First-principles data

| Compound | Symmetry | Theory | Volumetric mass density [g/cm3] | ⟨d_NN⟩ [angstrom] | Unit-cell parameter a [angstrom] | c-axis lattice parameter [angstrom] | In-site bond length averaged over the 6 nearest neighbours [angstrom] |
|---|---|---|---|---|---|---|---|
| InSc2N3 | P-3m1 | GGA-PBEsol | 5.881 | 2.249 | 3.218 | 15.54 | 2.309 |